Formula  Case  Theory  Remark  Result
aqueous-phase silicon–nitrogen bond hydrolysis assisted by H3PO4 in silicon nitride modeled as the Si(NH2)2(OH)-NH2 cluster  plus 3 explicit H2O, etchant conc. 1 M, proceeding associatively  r2SCAN-D4/SMD//B3LYP-D4  this method missed its lab check  Gibbs energy of the reactant complex relative to the separated reactants (25 °C) -22.4 kJ/mol; Gibbs energy of the first transition state relative to the separated reactants (Si-O forms, 25 °C) -1.7 kJ/mol; Gibbs energy of the first intermediate relative to the separated reactants (adduct, 25 °C) -21.1 kJ/mol; Gibbs energy of the second intermediate relative to the separated reactants (adduct, 25 °C) -81.8 kJ/mol; Gibbs energy of the third transition state relative to the separated reactants (Si-N breaks, 25 °C) -46.7 kJ/mol; Gibbs energy of the product complex relative to the separated reactants (25 °C) -131.9 kJ/mol
amorphous 4:1:1 indium-gallium-zinc oxide  O atom (bonded to 4 In at 2.12 to 2.40 Å), quenched, defect-free, sample ID 4  HSE06 on r2SCAN geometries  such values missed their lab check; a learned potential made the glass  quadrupole coupling C_Q of ¹⁷O 2.67 MHz
one Bi atom on suspended graphene with a V2 defect whose 4 dangling-bond atoms are exchanged alternately for N and O  TS for passing through the sheet  r2SCAN+rVV10  the spin state depends on the k-mesh; the highest hop lies on one face, not in the crossing  Hirshfeld moment of Bi 0.10 μB; net spin moment 1 μB
β-Si3N4(0001) terminated with 6.0 NH2 and 6.0 NH groups per nm²  reaction Hf-N-H* + WF6 → Hf-N-WF5* + HF (next cycle's ligand exchange; following N-H* + HfCl4 → N-HfCl3* + HCl and then N-HfCl3* + NH3 → N-HfCl2(NH2)* + HCl and then N-HfCl2(NH2)* + NH3 → N-HfCl(NH2)2* + HCl and then N-HfCl(NH2)2* + NH3 → N-Hf(NH2)3* + HCl; the grafted Hf is bonded to one N and two NH2 of the surface), 1.50 nm² supercell  r2SCAN+rVV10  not checked against measurements; other bonds change too  reaction energy (from the separated reactants to the separated products) -1.68 eV; reaction energy (from the separated reactants to the adsorbed products, before desorption) -2.13 eV; desorption energy of the gaseous product 0.45 eV